{"formula": "Fe2PtPd", "sg": "I4/mmm", "xc": "PET-OMat-S (machine-learned potential)", "lowest optical phonon frequency at Γ (imaginary shown as negative) [cm-1]": 126.0}
{"formula": "beta-quartz silicon(IV) oxide", "case": "ε_biax = +3% in the (10-10) plane", "xc": "DFT-PBEsol", "lowest optical phonon frequency at Γ (imaginary shown as negative) [cm-1]": 39.23}
{"formula": "marcasite-type RuAs2", "sg": "Pnnm", "xc": "DFT-PBEsol", "lowest optical phonon frequency at Γ (imaginary shown as negative) [cm-1]": 129.0}
{"formula": "tungstic oxide", "sg": "P-421m, tetragonal", "case": "under uniaxial strain of +1.5% in the [110] direction", "xc": "DFT-PBEsol", "lowest optical phonon frequency at Γ (imaginary shown as negative) [cm-1]": 38.06}
{"formula": "gallium monosulfide", "sg": "P-6m2, hexagonal", "xc": "PBE+D3(BJ)", "lowest optical phonon frequency at Γ (imaginary shown as negative) [cm-1]": 26.21}
{"formula": "Ta3AlC4", "sg": "Cmmm, orthorhombic", "xc": "DFT-PBE", "lowest optical phonon frequency at Γ (imaginary shown as negative) [cm-1]": 79.39}
{"formula": "VZn2Al", "sg": "P4/mmm, tetragonal", "case": "ε_biax = -2% in the (100) plane", "xc": "DFT-PBE", "lowest optical phonon frequency at Γ (imaginary shown as negative) [cm-1]": 168.0}
{"formula": "elemental silicon-XII", "case": "under uniaxial strain of -1% in the [0001] direction", "xc": "SCC-DFTB (tight binding)", "lowest optical phonon frequency at Γ (imaginary shown as negative) [cm-1]": 134.2}
{"formula": "BiNbN2Cl2", "sg": "Cmmm, orthorhombic", "xc": "SevenNet-l3i5 (machine-learned potential)", "lowest optical phonon frequency at Γ (imaginary shown as negative) [cm-1]": -253.8}
{"formula": "tin(II) oxide", "case": "2D form, biaxially strained in plane by +0.8%", "xc": "DFT-PBEsol", "lowest optical phonon frequency at Γ (imaginary shown as negative) [cm-1]": 94.44}
{"formula": "sapphire (aluminium oxide)", "case": "at 9 gigapascals", "xc": "DFT-PBEsol", "lowest optical phonon frequency at Γ (imaginary shown as negative) [cm-1]": 318.1, "relative permittivity εr (electronic contribution, averaged over directions)": 3.227, "experimental value": "Al2O3 (R-3c) at ambient pressure: electronic permittivity 3.1 (single crystal, 300 K)"}
{"formula": "GeBiSb3S7", "sg": "P3m1", "xc": "rVV10", "lowest optical phonon frequency at Γ (imaginary shown as negative) [cm-1]": -49.90}
{"formula": "wurtzite beryllium monosulfide", "case": "at 20 gigapascals", "xc": "DFT-PBE", "lowest optical phonon frequency at Γ (imaginary shown as negative) [cm-1]": 149.7, "relative permittivity εr (electronic contribution, averaged over directions)": 5.593}
{"formula": "W3MoCrN5", "sg": "P3m1, trigonal", "xc": "SevenNet-l3i5 (machine-learned potential)", "lowest optical phonon frequency at Γ (imaginary shown as negative) [cm-1]": 22.91}
{"formula": "molybdenum(IV) telluride", "case": "2D form, -1.6% in-plane uniaxial strain perpendicular to the shortest lattice vector", "xc": "CHGNet 0.3.0+D3(BJ) (machine-learned potential)", "lowest optical phonon frequency at Γ (imaginary shown as negative) [cm-1]": 95.34}
{"formula": "Pt2AgZn", "sg": "Pmmm", "case": "-1% biaxial strain in the (100) plane", "xc": "PET-MAD-S 1.6 (machine-learned potential)", "lowest optical phonon frequency at Γ (imaginary shown as negative) [cm-1]": 76.06}